| Formula | Symmetry | Functional | Resistivity–mean free path product along the worst axis [×10⁻¹⁶ Ω m²] |
|---|---|---|---|
| Mo3Nb2Ta | P4/mmm | DFT-r2SCAN | 8.54 |